Computed values

N2Na3NbO6Sc4 (space group R-3m, #166) was studied in r2SCAN+rVV10, where its calculated band gap equals 0.0 eV. Al2MnSb2Te (space group P3m1, #156) was studied in r2SCAN+rVV10, where its net magnetization equals 0.0 μ_B/atom. Sc2Hf2InGaN2 (space group P3m1) was studied in r2SCAN, where its line resistivity at 8 nm linewidth and 300 K (square cross-section, r2SCAN) equals 20.5 micro-ohm cm. Al3Ga4Mg (space group P4/mmm, #123) was studied in r2SCAN, where its ρ_calc equals 4.68 g/cm3, its energy relative to the most stable decomposition products equals 101 meV/atom and its DOS at the Fermi level equals 0.39 per eV per atom.